Calculated properties

When ScRh7 (Fm-3m) is calculated with r²SCAN, the nearest-neighbour spacing d(Rh–Rh) is 2.72 Å and the dNN(Sc–Rh) is 2.72 Å. When MnNb3O6 (C2/m) is calculated with r2SCAN+U, the EFG tensor eigenvalue Vzz for Mn is 6.16 ×10²¹ V/m², the EFG asymmetry parameter η at the Mn site is 0.06, the Mn quadrupolar coupling magnitude is 49.2 MHz and the highest-frequency Mn NQR line is 14.7 MHz. We ran r2SCAN+U on Eu2Co(BO3)2 (C2/m) and found that its formation energy from the elements is -2.75 eV per atom. We ran r²SCAN on Ba4Bi3MgO12 (Im-3m) and found that its lightness (L*) is 46, its redness (a*) is -1, its colour coordinate b* is -5 and its colour coordinate C* (CIELAB) is 5. When the 119Sn Mössbauer spectrum of Pt9GaSn2 (P4/mmm) is calculated with r²SCAN, the δIS (Sn, rel. to CaSnO3 or SnO2) is 1.44 mm/s, the QS(Sn) is -0.09 mm/s, the EFG tensor eigenvalue Vzz for Sn is 1.05 ×10²¹ V/m² and the EFG asymmetry parameter η at the Sn site is 0.00. We ran r²SCAN on Ag2AuSbS4 (Pmn21) and found that its calculated smallest same-k valence-to-conduction gap with SOC is 0.91 eV. When Pd2AsTe (P-6m2) is calculated with r²SCAN, the reflectance at 450 nm is 62 %, the reflectance at 550 nm is 69 %, the reflectance at 633 nm is 71 % and the reflectance at 650 nm is 72 %. We ran r2SCAN+rVV10 on C2H10GaN (C2/c) and found that its dNN(N–H) is 1.02 Å, its dNN(H–C) is 1.09 Å and its dNN(H–Ga) is 1.56 Å. When RbSbF6 (R-3) is calculated with r²SCAN, the mean atomic volume is 16.1 A^3/atom. When La4Co3O9 (Pnma) is calculated with HSE06, the calculated Eg (direct) is 3.28 eV. When Mg3PuN4 (P2/c) is calculated with r2SCAN shifted to the HSE06 gap, the static refractive index n(0) is 2.80, the electronic part of the relative permittivity (εel) is 7.86, the real part of the complex refractive index at 589 nm is 3.17, the Δn(λ → ∞) is 0.510, the optical anisotropy Δn (589 nm) is 0.962 and the direct absorption onset at α = 1 μm⁻¹ is 1.79 eV. We ran r2SCAN+rVV10 shifted to the HSE06 gap on KSbBr6 (P42/m) and found that its static refractive index n(0) is 1.99, its electronic part of the relative permittivity (εel) is 3.96, its real part of the complex refractive index at 589 nm is 2.23, its Δn(λ → ∞) is 0.026, its optical anisotropy Δn (589 nm) is 0.048 and its direct absorption onset at α = 1 μm⁻¹ is 2.31 eV. When Sr3LaIr8 (R3m) is calculated with r²SCAN, the Sr 4d partial density of states at the Fermi level per eV per Sr atom is 0.11, the La 5d partial density of states at the Fermi level per eV per La atom is 0.16, the La 4f partial density of states at the Fermi level per eV per La atom is 0.042 and the Ir 5d partial density of states at the Fermi level per eV per Ir atom is 0.95. When YMnNi2 (R-3m) is calculated with r²SCAN, the avg. Bader charge (Y) is 1.67 e, the avg. Bader charge (Mn) is 0.28 e and the avg. Bader charge (Ni) is -0.98 e. We ran r²SCAN on Ca2NiRhSi2 (P-4m2) and found that its Im ε_inter at ħω = 3 eV is 11 and its Im ε_inter at ħω = 5 eV is 5.7. When TlPrP2S7 (P21/c) is calculated with r2SCAN+rVV10, the B/G is 2.14, the speed of sound (longitudinal) is 3.49 km/s, the vt is 1.87 km/s, the Debye velocity is 2.09 km/s, the Debye characteristic temperature is 214 K and the minimum lattice thermal conductivity κ_min is 0.48 W/m·K. We ran r2SCAN+U on Ba2FeWO6 (Immm) and found that its antiferromagnetic-to-paramagnetic transition temperature is 11 K, its mean-field transition temperature TMF is 22 K and its θCW is -28 K. In experiments on Ba2FeWO6 (double perovskite, Fm-3m), the Néel temperature is 20 K (polycrystal, neutron powder diffraction). We ran r²SCAN on Rh10GeAs4 (R-3m) and found that its Im ε_inter at ħω = 3 eV is 9.7 and its Im ε_inter at ħω = 5 eV is 10. When CuAlCl4 (Pna21) is calculated with r2SCAN+rVV10, the elastic constant C11 is 31.7 GPa, the elastic constant C12 is 12.7 GPa, the elastic constant C13 is 7.6 GPa, the elastic constant C22 is 21.7 GPa, the elastic constant C23 is 8.0 GPa and the elastic constant C33 is 39.3 GPa. We ran r2SCAN+rVV10 on Co2AsTe2 (P63/mmc) and found that its energy width ΔE of the hyperbolic window is 0.00 eV and its mean ε2 over 800–2500 nm (interband only, no Drude term) is 31. We ran GW (G0W0@r2SCAN) on CeHf7O16 (P1) and found that its spectral weight of the quasiparticle peak at the VBM is 0.76 and its spectral weight of the quasiparticle peak at the CBM is 0.59. We ran r²SCAN on Sr2CuCrO3S (P4/nmm) and found that its effective mass of conduction electrons within the a–b plane is 3.3 m0 and its electron effective mass along the c axis is 3.1 m0. When Sr2MgPd4In3 (P-4m2) is calculated with r²SCAN, the dNN(Pd–In) is 2.65 Å, the dNN(Mg–Pd) is 2.70 Å and the dNN(Sr–Pd) is 3.42 Å. When Sc2Pd5Si3 (Cmc21) is calculated with r²SCAN, the formation energy from the elements is -0.85 eV per atom.